[r2SCAN+rVV10] wurtzite-type GaN with gadolinium substituted on 16.7% of the cation sites, (0001) film at +2% biaxial strain, one quasi-random Ga40Gd8N48 cell (remark: not checked against measurements): open-circuit longitudinal sound velocity along the c axis = 6.65 km/s
[LAK on r2SCAN geometries] amorphous InGaZnO4 of low density (5.53 g/cm³), O atom (of those within 4 Å) whose 1s level changes most at an O vacancy (charge +2) (remark: such values missed their lab check; a learned potential made the glass; some sites include a lasting rearrangement of the glass): size of the quadrupole coupling C_Q of ¹⁷O (mean over the 4 sites where it's bonded to 1 In, 1 Ga and 1 Zn) = 4.41 MHz, size of the quadrupole coupling C_Q of ¹⁷O (mean over the 4 sites where it's bonded to 1 In, 1 Ga and 2 Zn) = 3.06 MHz
[PBE0-D3(BJ)/SMD//B3LYP-D4 with no outer waters] aqueous conversion of [In(C2H6O2)(H2O)5]³⁺ (octahedral, singlet, ligand bound by 1 alcohol OH, protonated at alcohol O and coordinated alcohol O) to [In(C2H6O2)(H2O)6]³⁺ (capped trigonal prismatic, singlet, ligand bound by 1 alcohol OH, protonated at alcohol O and coordinated alcohol O), balanced by liquid water; ligand, in any protonation state: ethylene glycol (remark: not checked against measurements): standard Gibbs free energy change at 25 °C = 17.0 kJ mol⁻¹
[ωB97X-D3(BJ)] transition state of the gas-phase ligand exchange SiH2Cl2 + SiH2Cl2 → SiHCl3 + SiH3Cl, singlet path: length of the forming Si–H bond = 1.63 angstrom, Mayer bond order of the incipient Si···H bond = 0.42
[r2SCAN+rVV10] AlMe2Cl adsorbed on Ge(100)-(2×1), with one OH and one H on each dimer, and every OH on the same side of the row, coverage 0.78 per nm², intact: shortest adsorbate–surface Al–O distance = 1.87 angstrom, minimum H-bond length, surface O-H···Cl (H···acceptor distance) = 2.34 angstrom, largest-magnitude change in Al-Cl bond length on adsorption (signed) = 0.111 angstrom, largest-magnitude change in Al-C bond length on adsorption (signed) = 0.025 angstrom
[r2SCAN+rVV10] Rh(acac)3 adsorbed on bare Cu(111), coverage 0.67 per nm², intact: closest-contact distance between adsorbate H and surface Cu atoms not bonded to each other = 2.33 angstrom, largest-magnitude change in Rh-O bond length on adsorption (signed) = 0.020 angstrom
[DD-r2SCAN] bixbyite In2O3 (space group Ia-3), Ir on In's site, in its lowest form at each charge (remark: not checked against measurements): relaxation volume at charge +1, Fermi level at the top of the valence band = -5.3 Å3, ΔV_rel (q = +1, E_F = E_C) = 0.4 Å3
[harmonic transition-state theory on RPBE//rev-vdW-DF2] surface reaction CH3CH(ads) + O(ads) → CH3C(ads) + OH(ads) on Mo(111): log10 of the site-normalized forward rate constant in s⁻¹ at unit coverages, 200 °C = 4.6, log10 of the site-normalized forward rate constant in s⁻¹ at unit coverages, 300 °C = 6.0, log10 of the site-normalized forward rate constant in s⁻¹ at unit coverages, 400 °C = 6.9, 300 °C reverse rate constant per site at unit coverages, log10(k/s⁻¹) = 6.5
[harmonic transition-state theory on RPBE//rev-vdW-DF2] the reaction Ir(C2H5)Cl2* → Ir(C2H4)Cl2* + H* on Ir(111) (remark: further bonds break past the saddle): log₁₀ of the forward rate constant k_f (s⁻¹) at 200 °C = 11.7, log₁₀ of the forward rate constant k_f (s⁻¹) at 300 °C = 11.9, log₁₀ of the forward rate constant k_f (s⁻¹) at 400 °C = 12.0, 300 °C reverse rate constant per site at unit coverages, log10(k/s⁻¹) = 10.4
[harmonic transition-state theory on optB88-vdW//rev-vdW-DF2] cleavage of cyclo[C(CH2CH3)(SiCl2)CHCHCHCH]* into (EtCp)* and SiCl2* on the Ru/Si-terminated (110) facet of RuSi (structure type CsCl) (remark: the same calculation in rev-vdW-DF2 missed its lab check on barriers): log₁₀ of the forward rate constant k_f (s⁻¹) at 200 °C = 3.4, log₁₀ of the forward rate constant k_f (s⁻¹) at 300 °C = 5.3, log₁₀ of the forward rate constant k_f (s⁻¹) at 400 °C = 6.6, 300 °C reverse rate constant per site at unit coverages, log10(k/s⁻¹) = 4.1
[rev-vdW-DF2] Al(CH3)ClF* on Al/Rh-terminated RhAl(110) (remark: this method missed its lab check; some starts fell apart, so it may be short-lived): adsorption energy (negative values indicate binding) = -1.89 eV, ΔE_form, energy zero set by solid Al and CH4, HCl, HF and H2 gases = -3.69 eV
[DFT (LDA)] wurtzite-type GaN with lanthanum substituted on 33.3% of the cation sites, (0001) film at -2% biaxial strain, one quasi-random Ga32La16N48 cell, single domain (remark: the same calculation in r2SCAN+rVV10 missed its lab check; functionals disagree widely): piezoelectric modulus d33,f of a laterally clamped film along the surface normal = 1.41 pm/V
[PBEsol on HSE06 geometries] diamond cubic Si (space group Fd-3m), Pt on Si's site next to interstitial C, charge -1, spin 1/2, about Cs symmetry, nucleus: Si with 4 Si at 2.34 to 2.36 Å, 5.27 Å from the atom with the most spin, mean of 2 alike (remark: another electronic state than HSE06's; the isotropic part lacks core polarization): A_iso(²⁹Si) = -1.59 MHz, ²⁹Si dipolar hyperfine coupling T (A∥ = a_iso + 2T) = -0.80 MHz
[RPBE] missing silicon atom on the L12 Ni3Si(110) surface terminated by a mixed nickel–silicon layer, ideal cut, lowest-energy termination (remark: the same calculation in r2SCAN missed its lab check on pure metals' adatoms; a lower path may exist; uses lower magnetic states in which it wasn't relaxed): E_m∥, migration barrier in the [001] direction = 1.57 eV, diffusion activation energy parallel to [001], including the defect formation energy, for the stoichiometric crystal at 300 °C = 2.34 eV
[r2SCAN+rVV10] pyrrole adsorbed on amorphous SiO2 with 2.1 OSiMe3 and 2.1 OH per nm², coverage 0.69 per nm², intact (remark: not checked against measurements; distant slab atoms move, so it may depend on the cell's size; one small patch, and a learned potential made the glass; the surface is metastable, as it has a lower form): E_ads (negative for stable adsorption) = -0.60 eV
[harmonic transition-state theory on optB88-vdW//rev-vdW-DF2] elementary step SiICH3* + * → CH3* + SiI* on Si-terminated NbSi2(10-12) (remark: the same calculation in rev-vdW-DF2 missed its lab check on barriers; the surface itself rearranges): log₁₀ of the forward rate constant k_f (s⁻¹) at 200 °C = 0.3, log₁₀ of the forward rate constant k_f (s⁻¹) at 300 °C = 2.4, log₁₀ of the forward rate constant k_f (s⁻¹) at 400 °C = 3.8
[DFT-HSE06] Zn and Nb co-doped wurtzite GaN (4.17% and 2.08% of cation sites, respectively), stress-free, one quasi-random Ga45Zn2NbN48 cell (remark: not checked against measurements): electromechanical coupling coefficient k_t² = 1.7 %
[r2SCAN + SOC] hexagonal LaAu2 (space group P6/mmm, no. 191), r2SCAN structure (remark: the lattice has imaginary phonons at 295 K in one or more functionals): resistivity–mean free path product for transport along a, constant-λ approximation = 11.5 ×10⁻¹⁶ Ω m², c-axis ρ₀λ figure of merit in the constant-mean-free-path approximation = 19.2 ×10⁻¹⁶ Ω m², ρλ (constant λ, from direction-averaged σ) = 13.3 ×10⁻¹⁶ Ω m²
[r2SCAN-D4//ωB97X-D3(BJ)] vapor-phase CH3OH addition to MoOCl3 producing Mo(CH3O)(OH)Cl3 (remark: not checked against measurements): ΔH‡(298 K) relative to separated reactants on the doublet surface = 42.3 kJ mol⁻¹
[rev-vdW-DF2//r2SCAN+rVV10] bare Ru(0001) surface, reaction HfCp(NMe2)3 → Hf(C5H5)(NMe2)2* + NMe2* (HfCp(NMe2)3 = (cyclopentadienyl)tris(dimethylamido)hafnium) at a full inhibitor layer of butanethiol (bound by BuSH → C4H9S* + ½ H2; 5.7 per nm²), less one molecule per cell,, 1.57 nm² cell (remark: not checked against measurements; from a constrained structure, not a true saddle): E_TS relative to the separated reactants = 4.98 eV, surface reaction barrier starting from the adsorbed state = 5.58 eV, shift of the transition-state energy by the inhibitor, inhibited less uninhibited surface, each at its best site = 6.76 eV
[one-shot HSE06 on r2SCAN+rVV10 orbitals and geometries] unsupported (01-12) slab of corundum-type α-Ga2O3 (space group R-3c) containing 6 cation layers, indexed on a 5.0 × 5.0 × 13.4 Å cell, bare (remark: not checked against measurements; the k-mesh can miss a band edge): mean ionization potential (IP) of the top and bottom surfaces = 7.75 eV, mean of the top- and bottom-surface EAs = 3.80 eV, theoretical band gap (counting any surface states) = 3.95 eV
[RPBE//rev-vdW-DF2] reaction TiCpCl3* + H* → TiCl3* + CpH* on Si-terminated TiSi(210) (axes b < c < a) (remark: this method puts whole depositions too far uphill): reaction energy E_rxn, non-interacting separate adsorbates = 0.43 eV
[PBEsol on rescaled r2SCAN geometries] hexagonal osmium (space group P63/mmc, no. 194), freestanding nanowire (growth direction [0001], diameter 1 nm), 24 atoms per repeat (remark: functionals differ widely on its moments): g(E_F), electronic density of states per atom at the Fermi level = 1.15 states/(eV atom)
[PBE0-D3(BJ)//ωB97X-D3(BJ)] gas-phase dissociation Rh(allyl)(CO)2 → Rh(allyl)(CO) + CO (remark: not checked against measurements): BDE at 0 K = 2.02 eV
[scalar-relativistic ωB97M-V] xenon–rhenium neutral-atom pair in isolation, lowest electronic state found, relative to the separate atoms (remark: not checked against measurements; lacks spin-orbit coupling, which matters here): V(r = 2 Å) = 6.961 eV, V(r = 2.2 Å) = 3.658 eV, V(r = 2.4 Å) = 2.000 eV, V(r = 2.6 Å) = 1.179 eV, V(r = 2.8 Å) = 0.715 eV, V(r = 3 Å) = 0.424 eV
[r2SCAN+rVV10] isolated slab with 8 metal-atom layers built from bulk ferroelectric Pca21 HfO2 in the (101) orientation, polar axis c, with 3 HF taken up on each face per 36 Å² cell (remark: not checked against measurements; it may have no barrier to the lower form; only metastable): mean Bader charge of the cations in cation layer 1 from the face the polarization points toward = 2.68 e, mean Bader charge of the cations in cation layer 2 from the face the polarization points toward = 2.67 e, mean Bader charge of the cations in cation layer 3 from the face the polarization points toward = 2.66 e, mean Bader charge of the cations in cation layer 4 from the face the polarization points toward = 2.66 e, mean Bader charge of the cations in cation layer 5 from the face the polarization points toward = 2.67 e, mean Bader charge of the cations in cation layer 6 from the face the polarization points toward = 2.66 e
[CCSD(T)//ωB97X-D3(BJ)] gas-phase dissociative ionization e⁻ + AlMe2(CF3) → AlMe(CF3)⁺ (rearranged) + CH3 + 2 e⁻ (remark: not checked against measurements): minimum energy thermochemically required for the reaction at 0 K = 9.33 eV
[rev-vdW-DF2] surface reaction CH3CH(ads) + O(ads) → CH3C(ads) + OH(ads) on Co(0001) (remark: this method missed its lab check): activation barrier with respect to the separately adsorbed reactants = 1.06 eV
[LAK on r2SCAN geometries] amorphous In-Ga-Zn oxide (In:Ga:Zn = 3:1:2), H atom (neighbours Zn at 1.63 Å (which has 3 O), In at 1.90 Å (5 O); nearest O at 2.58 and 2.66 Å) at an O vacancy holding two H (charge 0; as two H on metals; the missing O was bonded to 1 In, 1 Ga and 2 Zn; nearest metals Zn at 1.9 Å, Ga at 1.9 Å, Zn at 2.2 Å, In at 2.8 Å and Ga at 3.4 Å) (remark: such values missed their lab check, which had only other elements; a learned potential made the glass): ²H quadrupole coupling C_Q (eQV_zz/h) = 0.091 MHz, electric field gradient asymmetry parameter = 0.04
[transition-state theory on ωB97M-V//r2SCAN+rVV10] non-crystalline Al2O3 with 7.2 surface OH groups per square nanometer, reaction OH* + PhPO3H2 → C6H6O3P* + H2O (PhPO3H2 = phenylphosphonic acid), 1.11 nm² cell, gas at 10 Pa (remark: r2SCAN+rVV10 missed its lab check on sticking probabilities; includes a surface proton's move; one patch of a glass that a learned potential made; the slab has a lower form; with estimated vibrations): activation energy for reaction out of the adsorbed state from the Arrhenius equation at 250 °C = 0.47 eV, log10 of the surface reaction rate constant relative to the adsorbed state, k in s⁻¹, T = 250 °C = 9.7
[r2SCAN+rVV10] alpha-tin monoxide, point defect Nb_Sn: Bader charge of the Nb atom in charge state +2 = 2.17 e
[RPBE//rev-vdW-DF2] surface reaction H2O_ads → OH_ads + H_ads on NiAl(110), Al/Ni termination: forward activation barrier from the adsorbed reactant = 0.68 eV, E_TS relative to the gas-phase reactant = 0.48 eV